With LDA, we obtain for Cu2In2Sn in P-3m1 (on the lattice of Rh2In2Sn) a theoretical bandgap energy of 0.0 eV.
Calculations on trigonal Co2AgAl in P3m1 with PBEsol yield a near-Fermi-level density of states (DOS, window half-width ≈ 0.2 eV) of 0.805 states/eV per atom, an average electron speed at the Fermi level of 2.904 10⁵ m/s, a degree of spin polarisation around EF of -48.19 %, an isotropic shear modulus μ (Hill approximation) of 56.86 GPa, a Hill Young's modulus EH of 151.9 GPa and an elastic stiffness constant C11 of 230.0 GPa.